Ta2Pd5Pt5 intermetallic (C2/m) was studied in r2SCAN, where its interband ε2 (0.5 eV) equals 74, its interband ε2 (0.75 eV) equals 58, its interband ε2 (1 eV) equals 52, its interband ε2 (1.25 eV) equals 41, its interband ε2 (1.5 eV) equals 39 and its interband ε2 (2 eV) equals 33.

Within r2SCAN, BaPdGa (C2/m) is found to have an interband ε2 (3 eV) of 5.6 and an interband ε2 (5 eV) of 4.4.

Within r2SCAN, Ti5Ga2Si2 (titanium gallium silicide) (Cmce) is found to have an interband ε2 (3 eV) of 14 and an interband ε2 (5 eV) of 9.2.

BaZn3Al3 (P21/m) was studied in r2SCAN, where its interband ε2 (3 eV) equals 16 and its interband ε2 (5 eV) equals 3.6.

Within r2SCAN, La3YNi4 intermetallic (Pmm2) is found to have an interband ε2 (0.5 eV) of 65, an interband ε2 (0.75 eV) of 34, an interband ε2 (1 eV) of 27, an interband ε2 (1.25 eV) of 27, an interband ε2 (1.5 eV) of 24 and an interband ε2 (2 eV) of 21.

Within r2SCAN, SrNiSi (strontium nickel silicide) (P21/c) is found to have an interband ε2 (0.5 eV) of 40, an interband ε2 (0.75 eV) of 33, an interband ε2 (1 eV) of 30, an interband ε2 (1.25 eV) of 21, an interband ε2 (1.5 eV) of 18 and an interband ε2 (2 eV) of 12.

CaTaNbIr2 intermetallic (I-4m2) was studied in r2SCAN, where its interband ε2 (3 eV) equals 12 and its interband ε2 (5 eV) equals 14.

La2PdAg3 intermetallic (Pmm2) was studied in r2SCAN, where its interband ε2 (0.5 eV) equals 48, its interband ε2 (0.75 eV) equals 44, its interband ε2 (1 eV) equals 38, its interband ε2 (1.25 eV) equals 29, its interband ε2 (1.5 eV) equals 17 and its interband ε2 (2 eV) equals 9.5.